DFT results

reaction Ru(acac)2(CO)2(g) + 2 Al(CH3)3(g) → Ru(s) + 2 Al(acac)(CH3)2(g) + 3/4 Hacac(g) + 1/4 CO2(g), Hacac: acetylacetone (enol), acac: acetylacetonate by ωB97M-V with measured sublimation enthalpies (remark: this method missed its lab check) → reaction enthalpy at 298 K -5.00 eV
the reaction MoCl4(g) + 4/3 NH3(g) → Mo(s) + 2/3 N2(g) + 4 HCl(g) by CCSD(T) with measured sublimation enthalpies → reaction enthalpy at 298 K 0.02 eV
reaction Rh(EtCp)(chd)(g) + 26 HCOOH(g) → Rh(s) + 39 CO(g) + 43/2 H2(g) + 13 H2O(g), chd: 1,3-cyclohexadiene by CCSD(T) with measured sublimation enthalpies → reaction enthalpy at 298 K 21.67 eV
reaction 1/3 Al(C2H5)3(g) + IrCl(CO)3(g) → Ir(s) + 1/3 AlCl3(g) + 1/2 C2H4(g) + 1/2 C2H6(g) + 3 CO(g) by ωB97M-V with measured sublimation enthalpies (remark: this method missed its lab check) → reaction enthalpy at 298 K 0.09 eV
reaction 3 Ir(acac)(CO)2(g) + 5/3 Si3H8(g) → Ir3Si5(s) + 3 CH3C(O)CHCCH2(g) + 3/2 CO2(g) + 9/2 CO(g) + 20/3 H2(g) + 3/2 H2O(g), acac: acetylacetonate by ωB97M(2) with measured sublimation enthalpies and rev-vdW-DF2's formation energy of the solid (remark: the same calculation in ωB97M-V missed its lab check) → reaction enthalpy at 298 K 2.07 eV